Experimentally, Hg2P2Se6 (monoclinic, C2/c) has a density of 6.15 g/cm³ (calculated from X-ray cell). According to r2SCAN+rVV10, Hg2P2Se6 in C2/m, monoclinic has a ρ of 5.73 g/cm³, an energy above the convex hull of competing phases of 12 meV/atom and a cohesive energy of the solid of 2.64 eV atom⁻¹. At the r2SCAN+rVV10 level, Bi2Th in P4/nmm, tetragonal shows an average energy of a set of vacancies of 1.63 eV. At the r2SCAN+U level, a (101)-oriented surface of CuBaO2 in Cmcm, orthorhombic shows an E_surf of 0.64 J m⁻². At the r2SCAN+rVV10 level, MgBe2SeS2 in Imm2 shows a K0 of 78 GPa.